Simulation summary

Compound; Space group; Case; Method; Remark; Surface formation energy [J m⁻²]; observed
half-Heusler LuPtBi; F-43m; (110) surface, 6.9 Å film; PET-OMat-S (machine-learned potential); -; 0.9; -
4H-zinc sulfide; -; (11-20) face, 3.8 Å thick film; GGA-PBEsol; -; 0.4; -
inverse Heusler AlCoMn2; -; (110) face, 8.0 Å thick film; SCAN; doubtful: it includes the strain energy of another functional's geometry; 1.9; -
ScGaN2; P3m1; (11-20) surface, 10.2 Å film; vdW-DF-C09; doubtful: it includes the strain energy of another functional's geometry; 1.6; -
rock salt tantalum carbide; -; (110) face, 14.3 Å thick film; SCAN; doubtful: it includes the strain energy of another functional's geometry; 3.4; TaC (phase not stated): mean surface energy 1.29 J/m² (1373 K)
AlZr2N MAX phase; -; (10-10) face, 5.6 Å thick film; AM05; doubtful: it includes the strain energy of another functional's geometry; 2.3; -
MnCdTe2; Pmn2_1, no. 31; (100) face, 6.9 Å thick film; PBE+U; "not the ground state; doubtful: it includes the strain energy of another functional's geometry"; 0.2; -
B2 RhMn; -; (110) face, 8.4 Å thick film; LDA; -; 2.4; -
GeSc2SeTe3; Imm2, no. 44; (010) face, 8.8 Å thick film; rev-vdW-DF2; doubtful: it includes the strain energy of another functional's geometry; 0.5; -
RhRu; P-6m2, no. 187; (11-20) face, 4.0 Å thick film; PET-MAD-S 1.6 (machine-learned potential); -; 2.9; -
yttrium niobate; P2/c, no. 13; (001) face, 5.3 Å thick film; SevenNet-l3i5 (machine-learned potential); -; 0.7; -
TlNi2S2; I4/mmm, no. 139; (100) face, 5.6 Å thick film; r²SCAN; doubtful: it includes the strain energy of another functional's geometry; 0.5; -